crystal & space group & functional & result \\
\hline
C2 In1 S1 Y4 & P$\bar{6}$m2 & r2SCAN meta-GGA & mean Y Bader volume 15.3 Å^3; mean In Bader volume 40.1 Å^3; mean C Bader volume 20.8 Å^3; mean S Bader volume 26.6 Å^3 \\
Co1 O9 P3 & Pccn & r²SCAN+U & mean Co Bader volume 7.4 Å^3; mean P Bader volume 2.8 Å^3; mean O Bader volume 15.9 Å^3 \\
Co2 In1 Sc2 & Immm & r2SCAN meta-GGA & mean Sc Bader volume 11.6 Å^3; mean Co Bader volume 19.6 Å^3; mean In Bader volume 23.2 Å^3 \\
H5 Pt1 Rb3 & P4/mbm & r2SCAN meta-GGA & mean Rb Bader volume 28.9 Å^3; mean Pt Bader volume 31.5 Å^3; mean H Bader volume 12.0 Å^3 \\
Sn1 Tb1 Zn1 & P6$_3$/mmc & r2SCAN meta-GGA & mean Tb Bader volume 18.8 Å^3; mean Zn Bader volume 18.5 Å^3; mean Sn Bader volume 32.0 Å^3 \\
Mn3 O24 P6 Sb1 & R3 & r²SCAN+U & mean Mn Bader volume 6.5 Å^3; mean Sb Bader volume 8.3 Å^3; mean P Bader volume 2.7 Å^3; mean O Bader volume 14.9 Å^3 \\
P1 Ta1 V2 & Cmcm & r2SCAN meta-GGA & mean Ta Bader volume 16.6 Å^3; mean V Bader volume 11.2 Å^3; mean P Bader volume 16.6 Å^3 \\
La1 Mn3 O12 Rh4 & Im$\bar{3}$ & r²SCAN+U & mean La Bader volume 16.4 Å^3; mean Mn Bader volume 9.0 Å^3; mean Rh Bader volume 11.3 Å^3; mean O Bader volume 10.4 Å^3 \\
F4 K2 Pd1 & C2/m & r2SCAN meta-GGA & mean K Bader volume 18.6 Å^3; mean Pd Bader volume 21.4 Å^3; mean F Bader volume 15.3 Å^3 \\
Au1 Cl6 Na1 & C2/m & r²SCAN+rVV10 & mean Na Bader volume 9.1 Å^3; mean Au Bader volume 21.6 Å^3; mean Cl Bader volume 31.1 Å^3 \\
Ag1 Al3 Mg2 & R$\bar{3}$m & r2SCAN meta-GGA & mean Mg Bader volume 6.9 Å^3; mean Ag Bader volume 29.8 Å^3; mean Al Bader volume 21.9 Å^3 \\
Sc2MgIr4Ga & P4/mmm & r2SCAN meta-GGA & mean Sc Bader volume 9.0 Å^3; mean Mg Bader volume 4.9 Å^3; mean Ir Bader volume 22.1 Å^3; mean Ga Bader volume 11.3 Å^3 \\